DFT results

crystal  space group  case  theory  remark  formation energy [eV/atom]  measured
ZrO$_{2}$  No. 29  -  DFT (PBEsol)  -  -3.51  ZrO2 (monoclinic, P21/c): formation enthalpy -261.5 kcal/mol (298 K)
Zr3GeO8  I-42m  -  revPBE  -  -2.93  -
GaInSSe  No. 160  -  SevenNet-0+D3(BJ) (machine-learned potential)  -  -0.56  -
VTiO$_{4}$  No. 65  -  DFT-LDA  doubtful: it includes the strain energy of another functional's geometry  -3.05  -
NiCoB$_{2}$  No. 38  -  MACE-MPA-0 (machine-learned potential)  -  -0.29  -
ZnMgGeSiN$_{4}$  No. 1  -  DFT-LDA  doubtful: the cell isn't fully relaxed  -1.03  -
ordered In$_{0.5}$Ga$_{0.5}$Se  No. 186  -  r2SCAN+rVV10  doubtful: it includes the strain energy of another functional's geometry  -0.63  -
PtPBr  No. 156  -  DFT-LDA  doubtful: it includes the strain energy of another functional's geometry  -0.38  -
HfTi2Ta2NbN6  Pmm2  -  DFT-LDA  doubtful: it includes the strain energy of another functional's geometry  -1.74  -
CrVF$_{6}$  No. 148  -  DFT (PBEsol)  -  -2.73  -
Mo$_{3}$Ta$_{3}$N$_{4}$  No. 99  -  DFT (PBEsol)  -  -0.90  -
PdCoGe$_{2}$  No. 4  -  SevenNet-l3i5 (machine-learned potential)  -  -0.26  -
AlN  -  -  DFT (PBEsol)  -  -1.47  formation enthalpy -318 kJ/mol (298.15 K)
TiO$_{2}$(B)  No. 12  -  r2SCAN meta-GGA  doubtful: it includes the strain energy of another functional's geometry  -3.33  TiO2 (phase not stated): formation enthalpy -944.7 kJ/mol (298 K)
SnZrSe$_{2}$Te$_{2}$  No. 6  -  PBE+D3(BJ)  -  -0.63  -
Ir$_{2}$WMoO$_{8}$  No. 2  -  DFT-LDA  doubtful: it includes the strain energy of another functional's geometry  -1.68  -
Al2Ga2PBi2Sb  C2  -  DFT (PBEsol)  -  -0.06  -
Al$_{2}$Ga$_{4}$SbPAs$_{4}$  No. 5  -  DFT-LDA  -  -0.35  -
Heusler ZnCo$_{2}$Ge  -  -  MACE-MPA-0 (machine-learned potential)  -  -0.14  -
Al$_{2}$CuTi  No. 123  -  PET-MAD-S 1.6 (machine-learned potential)  -  -0.36  -
Pb$_{3}$SnGe$_{4}$  No. 121  -  optB88-vdW  doubtful: it includes the strain energy of another functional's geometry  0.19  -
VTi$_{2}$ZrHfN$_{5}$  No. 44  -  vdW-DF-cx  doubtful: it includes the strain energy of another functional's geometry  -1.78  -
Ta$_{2}$ZrHfSe$_{8}$  -  atomically thin sheet  DFT (PBE)  -  -1.04  -
Ti2ReRu  Fm-3m  -  DFT (PBE)  -  -0.56  -